First-principles data

crystal & space group & method & remark & result \\
\hline
GaMoO2 & P21/m & r2SCAN & - & largest local moment 1.60 Bohr magnetons; J$_s$ 0.00 T; magnitude of the spin polarisation of the Fermi-level density of states 0.00 %; E(lowest non-FM order) − E(FM) -174 meV per magnetic atom \\
CdBe2O3 & Pca21 & r2SCAN & - & volume 9 Å^3/atom \\
rhombohedral Ta-Mn-Fe compound TaMn$_2$Fe$_6$ & R-3 & r2SCAN & - & bulk elastic modulus 141 GPa \\
monoclinic NiP$_2$Se$_7$ & C2/m & r2SCAN+rVV10 & - & volumetric mass density 4.54 g cm⁻³; formation energy with respect to competing phases 31 meV per atom; crystal binding energy relative to isolated atoms 3.22 eV atom⁻¹ \\
orthorhombic calcium tin sulfide Ca$_2$SnS$_4$ & Fdd2 & r2SCAN+rVV10 & - & magnetic moment 0.0 Bohr magnetons per atom \\
tetragonal titanium vanadium technetium oxide Ti$_6$VTc$_3$O$_{20}$ & I4$_1$md & r2SCAN+U & not an altermagnet & current spin polarization along the optimal direction 0.00 %; maximum altermagnetic splitting ΔE$_{max}$ 0.00 eV; average AM spin splitting 0.000 eV \\
NaNiF3 & Pnma & r2SCAN & - & maximum altermagnetic splitting ΔE$_{max}$ 0.05 eV; average AM spin splitting 0.004 eV; stabilization energy of the best altermagnetic state over the best non-altermagnetic state 9.7 meV per magnetic atom \\
Y2Co2Se5 & Immm & r2SCAN+rVV10 & - & volume 23 Å^3/atom \\